Calculated properties

* OH-terminated α-cristobalite SiO2(101) with 4.9 single Si-OH groups per nm², band of the bend of OH bonded to Si (mixed with the Si-O stretch of OH bonded to Si; one mode per cell) at the reacting site before the step La-O-H* + Hf(NMe2)4 → La-O-Hf(NMe2)3* + HNMe2 (earlier: LaCp3 binds at O-H and loses Cp as CpH, then H2O replaces the grafted group's Cp with OH, releasing CpH (twice)), computational cell 1.6 nm² in area: r2SCAN+rVV10 (remark: other bonds also changed, which the equation doesn't show) portion of the band attributable to the stated motion 67 %